Calculated properties

Q: What does WC give for SnGeO3 (No. 160)?
A: The computed band gap Eg is 0.00 eV.

Task: estimate the HSE06 hybrid DFT result for Al3Ga2As5 (No. 119).
Answer: computed band gap Eg 2.04 eV

Q: What does HSE06 hybrid DFT give for HfAg2LiNaS4 (No. 111) (+1% biaxial strain parallel to (001))?
A: The computed band gap Eg is 2.79 eV.

Q: What does HISS give for AlZn2AgCa (No. 44)?
A: The computed band gap Eg is 0.00 eV.

Q: What does HSE06 hybrid DFT give for HfZnN2 (No. 122)?
A: The computed band gap Eg is 3.10 eV.

Q: What does optPBE-vdW give for Sn2SiGe3 (No. 156)?
A: The computed band gap Eg is 0.00 eV.

Q: What does r2SCAN meta-GGA give for ZrGe2CuN (No. 123)?
A: The computed band gap Eg is 0.00 eV.

Q: What does PBE0 give for Ba2CdBi2 (Cmc21)?
A: The computed band gap Eg is 0.97 eV.

Task: estimate the HSE06 hybrid DFT result for Pt2Rh (No. 71).
Answer: computed band gap Eg 0.00 eV

Q: What does r2SCAN+SOC give for Ni2Y2Mg (No. 71) (under 1.5 GPa)?
A: The computed band gap Eg is 0.00 eV.

Task: estimate the rev-vdW-DF2 result for TlSe-type GaInTe2 (-2% biaxial strain parallel to (110)).
Answer: computed band gap Eg 0.00 eV

Task: estimate the DFT (PBEsol) result for InAl3SbAs3 (P3m1) (-1.5% biaxial strain in the (10-10) plane).
Answer: computed band gap Eg 0.38 eV

Task: estimate the SCAN result for FeNaO6Cl (No. 149).
Answer: computed band gap Eg 0.86 eV

Task: estimate the DFT-LDA result for Nb2Ta3HfC3 (No. 156).
Answer: computed band gap Eg 0.00 eV

Q: What does AM05 give for Nb4Ta3 (No. 139) (-0.8% biaxial strain parallel to (001))?
A: The computed band gap Eg is 0.00 eV.

Task: estimate the DFT-LDA result for Ga4N3Sb (No. 156).
Answer: computed band gap Eg 0.00 eV

Task: estimate the HSEsol result for SnZnCu2SeTe3 (No. 8) ((001)-plane biaxial strain: +3%, cell clamped out of plane) (remark: doubtful).
Answer: computed band gap Eg 0.44 eV

Q: What does r2SCANh give for BaB2C2 (I4/mcm)?
A: The computed band gap Eg is 0.53 eV.

Task: estimate the HSE06 hybrid DFT result for BaSr2Tl3S3Cl3 (Cm) (-1% biaxial strain in the (001) plane).
Answer: computed band gap Eg 3.53 eV

Q: What does MS-B86bl give for MnCuAs (No. 129) (remark: not the ground state)?
A: The computed band gap Eg is 0.00 eV.

Task: estimate the mTASK result for Cd2KCsAs2 (No. 99) (fixed RbKCd2As2 cell).
Answer: computed band gap Eg 1.11 eV

Q: What does TM give for Ga3PtLa2 (No. 44)?
A: The computed band gap Eg is 0.00 eV.

Task: estimate the DD-r2SCANH result for NbKO3 (No. 99) (+2% uniaxial strain parallel to [001]).
Answer: computed band gap Eg 3.62 eV

Q: What does HSE06 hybrid DFT give for monoclinic Ga2O3 ((010)-plane biaxial strain: +3%, cell clamped out of plane)?
A: The computed band gap Eg is 3.59 eV.
In experiments on unstrained Ga2O3 (β, C2/m), the band gap is 4.85 eV (approximate).